DFT results

compound	space group	theory	volume per atom [Å³/atom]
RbBeSb	P-6m2	HSE	29.7